[DFT-r2SCAN] WMoAl10 (space group #149), neutral aluminum vacancy (V_Al) (site 2 of 5), cell size N_atoms = 36: DOS within ~0.4 eV of EF = 0.250 states/eV per atom
[B3LYP] Ge2SiN4 (space group I-42d), Bi substituting for Ge, 1 in 8 (remark: doubtful: the k-mesh, or the interpolation on it, may be too coarse): theoretical largest eigenvalue gap in the neighborhood of the Fermi level = 1.081 eV, theoretical highest occupied to lowest unoccupied eigenvalue gap = 0.000 eV, M_tot per cell = 0.500 μ_B, highest spin magnetic moment among all atomic sites = 0.086 μ_B